gas-phase ligand-exchange TS for Nb(CH3O)5 + SiH2Cl2 → Nb(CH3O)4Cl + SiH2ClOCH3, step 1 of the 2-step singlet mechanism by ωB97X-D3(BJ) -> distance between the Si and O atoms that become bonded in the reaction 2.69 Å, Mayer bond order of the Si–O bond formed in the reaction 0.09